{"formula": "amorphous In-Zn oxide (In:Zn = 2:1)", "case": "O atom (bonded to 3 In and 1 Zn at 1.94 to 2.22 Å), defect-free, quenched sample 4", "xc": "DFT-r2SCAN", "remark": "such values missed their lab check; a learned potential made the glass", "quadrupole coupling C_Q of ¹⁷O [MHz]": -2.66, "field-gradient asymmetry η": 0.03}
{"formula": "amorphous SiO₂ capped with amorphous HfO₂", "case": "O atom (bonded to 1 Si at 1.62 Å and 2 Hf at 2.06 to 2.34 Å; 4.0 Å from the defect's centre; 0.9 Å into the amorphous HfO2 from the interface) at an O vacancy with added H (charge +1; 1.2 Å into the amorphous HfO2 from the interface) in a stack", "xc": "r2SCAN ΔSCF on HSE06 geometries", "remark": "atoms' shifts narrowly missed their lab check; one small model of the interface", "core-level O 1s binding-energy shift (relative to the mean line inside the amorphous HfO2 without the defect) [eV]": 1.25}
{"formula": "α-quartz germanium(IV) oxide", "sg": "P3₁21", "case": "pair made of the H interstitial and substitutional N on the O site, charge +1, spin 1/2, about C1 symmetry, nucleus: O with 2 Ge at 1.73 to 1.75 Å, 2.77 Å from the atom with the most spin", "xc": "DFT-HSE06", "isotropic ¹⁷O hyperfine coupling a [MHz]": -5.00, "axial ¹⁷O hyperfine coupling b (A∥ = a + 2b) [MHz]": -4.68, "quadrupole coupling eQVzz/h of ¹⁷O [MHz]": -7.48, "field-gradient asymmetry η": 0.50, "net spin on the atom (in its Voronoi cell) [electrons]": 0.023, "net s spin on the atom (in its PAW sphere) [electrons]": 0.001}
{"formula": "Co_Ru defect at the Σ9 (221)[11̄0] symmetric tilt GB in CsCl-type RuAl", "case": "1.25 solute atoms/nm²", "xc": "PBEsol + Landauer transport", "remark": "the same calculation in r2SCAN missed its lab check on pure metals' clean boundaries; what a magnetic solute adds depends strongly on the functional; may not be converged", "specific resistance added to the clean boundary's [fΩ m²]": 0.111, "specific resistance [fΩ m²]": 0.930, "mean electron reflection probability [%]": 56.2, "Landauer conductance per area [×10¹⁵ S/m²]": 0.6043}
{"formula": "HF₂⁻-mediated Si–N bond breaking with NH₄⁺ participation in the SiCN model compound Si(CH₃)(NH₂)₂-NHSiH₃ in water", "case": "associative reaction path, 1 M etchant as a preformed complex, 3 added explicit waters", "xc": "ωB97M-V/C-PCM//B3LYP-D4", "remark": "this method missed its lab check", "Gibbs energy of the reactant complex relative to the separated reactants (25 °C) [kJ/mol]": 26.2, "Gibbs energy of the first transition state relative to the separated reactants (Si-F forms, 25 °C) [kJ/mol]": 38.7, "Gibbs energy of the first intermediate relative to the separated reactants (adduct, 25 °C) [kJ/mol]": -20.3, "Gibbs energy of the second transition state relative to the separated reactants (H transfer, 25 °C) [kJ/mol]": -2.5, "Gibbs energy of the second intermediate relative to the separated reactants (adduct, 25 °C) [kJ/mol]": -20.0, "Gibbs energy of the third transition state relative to the separated reactants (Si-F forms, 25 °C) [kJ/mol]": 16.3}
{"formula": "monoclinic ZrO2", "sg": "P21/c", "case": "Ba on Zr's site, charge -1, spin 1/2, about C1 symmetry, nucleus: Ba with 8 O at 2.39 to 3.28 Å, part of the defect, 4.45 Å from the atom with the most spin", "xc": "DFT-HSE06", "remark": "this charge is never the stable one; the isotropic part lacks core polarization", "principal ¹³⁷Ba hyperfine value (smallest in size) [MHz]": 60.0, "principal ¹³⁷Ba hyperfine value (middle in size) [MHz]": 60.5, "principal ¹³⁷Ba hyperfine value (largest in size) [MHz]": 143}
{"formula": "c-diindium trioxide", "case": "pair made of substitutional N on the O site and substitutional Mg on the In site, charge +1, spin 1/2, on the In site with 6 O at a mean 2.19 Å, about C1 symmetry, nucleus: N with 1 O at 1.37 Å, 2 In at 2.27 to 2.29 Å and 1 Mg at 2.34 Å, part of the defect and with the most spin", "xc": "PBEsol on HSE06 geometries", "isotropic ¹⁴N hyperfine coupling a [MHz]": 19.0, "axial ¹⁴N hyperfine coupling b (A∥ = a + 2b) [MHz]": 30.7, "quadrupole coupling eQVzz/h of ¹⁴N [MHz]": -5.07, "net spin on the atom (in its Voronoi cell) [electrons]": 0.613}
{"formula": "dissociation of adsorbed MoBr₄ into MoBr₃* and Br* on Si-terminated Mo₃Si(110) bearing 3.7 N(CH₃)₂ per nm²", "case": "lateral cell area: 1.35 nm²", "xc": "harmonic transition-state theory on optB88-vdW//rev-vdW-DF2", "remark": "the same calculation in rev-vdW-DF2 missed its lab check on clean surfaces' barriers; the layer rearranges into a higher form than its reference, and a lower one may exist; the search may have missed a lower arrangement of the layer; any barrier to entering the layer is left out; may be too fast, as any rise to the separated fragments isn't counted", "log10 of the reaction probability per collision from the gas (300 °C, if the layer doesn't block it)": 0.0}